DFT-r2SCAN predicts that cubic barium copper fluoride Ba4Cu6F19 (I23) has a logarithmic volume derivative of the magnetic moment of -0.01 and a bulk modulus B of 67.6 GPa.
r²SCAN+rVV10 gives RbCd2Cl5 (Cmcm) an electric field gradient Vzz at Rb of -2.62 ×10²¹ V/m², an asymmetry parameter η of the Rb EFG tensor of 0.27, a Rb quadrupolar coupling constant CQ (absolute value) of 8.45 MHz, a highest zero-field quadrupole resonance frequency of the Rb nuclei of 4.28 MHz, an electric field gradient Vzz at Cd of 7.58 ×10²¹ V/m² and an asymmetry parameter η of the Cd EFG tensor of 0.36.
DFT-r2SCAN gives rhombohedral Mg-Au-Zn compound Mg3AuZn8 (R3m) a 11 component of the elastic stiffness tensor in Voigt notation of 147 GPa, a 12 component of the elastic stiffness tensor in Voigt notation of 62.4 GPa, a 13 component of the elastic stiffness tensor in Voigt notation of 47.4 GPa, a 33 component of the elastic stiffness tensor in Voigt notation of 159 GPa, a 44 component of the elastic stiffness tensor in Voigt notation of 35.8 GPa and a 14 component of the elastic stiffness tensor in Voigt notation of -10.8 GPa.
DFT-r2SCAN gives monoclinic Rh-Cu-Zn compound Rh2CuZn6 (C2/m) a calculated energy gap of 0.0 eV.
DFT-r2SCAN gives orthorhombic lanthanum gold germanide La4AuGe3 (Pmm2) a product of resistivity and electron mean free path along the least favourable axis of 70.7 ×10⁻¹⁶ Ω m² and a transport spin polarisation of 6 %.
DFT-r2SCAN predicts that cubic lead technetium oxide PbTcO3 (Fd-3m) has a magnetization M of 0.5 μB per atom.
r²SCAN shifted to the HSE06 gap predicts that tetragonal barium thulium zinc oxide Ba5Tm8Zn4O21 (I4/m) has a long-wavelength refractive index of 1.97, a high-frequency dielectric constant of 3.88, a 589 nm refractive index of 2.00, a birefringence Δn at long wavelengths of 0.009, a birefringence value (Δn) at λ = 589 nm of 0.010 and an Abbe number (νd) of 44.
DFT-r2SCAN predicts that rhombohedral calcium palladium boride Ca3Pd7B2 (R-3m) has a closest Pd–B contact distance of 2.15 angstrom, a shortest Pd–Pd distance of 2.74 angstrom and a closest Ca–Pd contact distance of 3.12 angstrom.
DFT-r2SCAN predicts that MgZn3S4 (Pm) has a 11 component of the elastic stiffness tensor in Voigt notation of 133 GPa, a 12 component of the elastic stiffness tensor in Voigt notation of 44.1 GPa, a 13 component of the elastic stiffness tensor in Voigt notation of 46.0 GPa, a 22 component of the elastic stiffness tensor in Voigt notation of 115 GPa, a 23 component of the elastic stiffness tensor in Voigt notation of 55.1 GPa and a 33 component of the elastic stiffness tensor in Voigt notation of 115 GPa.
r²SCAN+rVV10 predicts that C3H16N2O8P2 (C2/c) has an electron DOS effective mass of 0.79 m_0, an electron effective density of states (Nc) at room temperature of 1.8e+19 cm^-3, an energy separation between the two lowest conduction bands of 0.54 eV, a mh of 35 m_0, a mdh* of 21 m_0 and an effective DOS Nv (T = 300 K) of 2.5e+21 cm^-3.
DFT-r2SCAN predicts that triclinic nickel chromium sulfide NiCr5S8 (P-1) has an E_form of -1.0 eV atom⁻¹.
r²SCAN + SOC gives rhombohedral Sr3Al2(SeO3)6 (R-3c) a valence-band spin splitting of 0.00 meV, a spin-splitting coefficient αVB of 0.00 eV Å, a spin-orbit-induced spin splitting in the conduction band of 0.00 meV and a conduction-band spin-splitting coefficient α of 0.00 eV Å.